Bi5/Al(111), lowest in energy among the flat-lying isomers by r²SCAN+rVV10 → shortest Bi-Bi bond length in the cluster 3.14 Å, distance to the nearest surface Al atom 2.77 Å, Hirshfeld net spin population N↑ − N↓ of the cluster 0.0 Bohr magnetons, E_adh (vs. isolated cluster at its as-adsorbed geometry, positive if bound) 8.49 eV
cluster of 4 Bi atoms on Si(111) with each top Si atom bonded to one CH3, lowest-energy 3D or upright configuration by r²SCAN+rVV10 → shortest Bi-Bi bond length in the cluster 2.98 Å, distance to the nearest surface H atom 3.38 Å, Q_Bader of the cluster 0.06 e, Hirshfeld net spin population N↑ − N↓ of the cluster 0.0 Bohr magnetons, E_adh (vs. isolated cluster at its as-adsorbed geometry, positive if bound) 0.45 eV